Computed values

compound & space group & case & theory & result \\
\hline
MgY$_{3}$Ir$_{2}$RhZn$_{2}$ & Amm2, No. 38 & - & r²SCAN & V/N 19.3 A^3/atom \\
SrNiGe$_{3}$ & I4mm, No. 107 & neutral vacant Sr site, 25-atom cell & SG4 & average DOS within approximately ±0.4 eV of the Fermi level 0.380 states/eV per atom \\